First-principles data

Task: estimate the r²SCAN+U result for Na2NpBr6 (P4_2/mnm).
Answer: main component V_zz of the EFG tensor at Na 0.053 ×10²¹ V/m², electric field gradient asymmetry η at the sodium nucleus 0.36, absolute value of the nuclear quadrupole coupling constant of sodium 0.134 MHz and Na NQR frequency ν_NQR (highest line) 0.068 MHz

Task: estimate the r²SCAN+rVV10 result for C8H2Cu2O6 (R-3).
Answer: main component V_zz of the EFG tensor at Cu -8.40 ×10²¹ V/m², electric field gradient asymmetry η at the copper nucleus 0.61, absolute value of the nuclear quadrupole coupling constant of copper 44.7 MHz, Cu NQR frequency ν_NQR (highest line) 23.7 MHz, main component V_zz of the EFG tensor at H 2.90 ×10²¹ V/m² and electric field gradient asymmetry η at the hydrogen nucleus 0.05